First-principles data

| Compound | Space group | Method | Result |
|---|---|---|---|
| Sc₃Au₄Al₇ | C2/m, monoclinic | DFT (r2SCAN) | average atomic basin volume of scandium from Bader analysis 12.0 Å³; average atomic basin volume of gold from Bader analysis 34.2 Å³; average atomic basin volume of aluminum from Bader analysis 10.8 Å³ |
| Y₃InP | Pnma, orthorhombic | r2SCAN+rVV10 | average atomic basin volume of yttrium from Bader analysis 19.4 Å³; average atomic basin volume of indium from Bader analysis 45.2 Å³; average atomic basin volume of phosphorus from Bader analysis 30.7 Å³ |
| KTl2CrCl6 | P21/c | r2SCAN+U+rVV10 | average atomic basin volume of potassium from Bader analysis 19.9 Å³; average atomic basin volume of thallium from Bader analysis 31.4 Å³; average atomic basin volume of chromium from Bader analysis 9.1 Å³; average atomic basin volume of chlorine from Bader analysis 30.3 Å³ |
| Cs₃NaTh₂S₆ | C2/m, monoclinic | r2SCAN+rVV10 | average atomic basin volume of cesium from Bader analysis 36.8 Å³; average atomic basin volume of sodium from Bader analysis 10.1 Å³; average atomic basin volume of thorium from Bader analysis 21.2 Å³; average atomic basin volume of sulfur from Bader analysis 34.9 Å³ |